Computed values

Ni3Si (trinickel silicide) (Pm-3m, No. 221), vacancy-mediated migration of palladium, substitutional on the Ni site, paired with V_Ni by DFT (r2SCAN) → Bader charge of Pd in the lowest-energy configuration -0.56 e, magnetic moment of Pd in the lowest-energy state 0 Bohr magnetons, ΔV_rel (ground state) 1.9 Å3, shortest Pd-Si distance in the lowest-energy state 2.43 Å, shortest Pd-Ni distance in the lowest-energy state 2.48 Å
amorphous In-Zn-O with In:Zn = 1:3, O atom (bonded to 4 Zn; 3.09 Å from the defect) at an O vacancy with one H 3.7 Å away (charge -1; as H on metal; the missing O was bonded to 4 Zn; the metals nearest to the vacant site are Zn at 1.3 Å, Zn at 1.7 Å, Zn at 1.7 Å, Zn at 2.8 Å and In at 3.3 Å) by DFT (r2SCAN) (remark: not checked against measurements; a learned potential made the glass; it may ionize in a larger cell; metals trap two of the electrons, and in HSE06 such forms are almost never as stable as charge +1; includes a lasting rearrangement of the glass; without the cell's charged background, about 0.2 eV higher per unit of positive charge; with the core hole its sign may differ) → O 1s binding energy shift without final-state effects, relative to the O average in the defect-free film 0.06 eV, O 1s BE shift (initial state only, same atom, defective minus pristine) -0.01 eV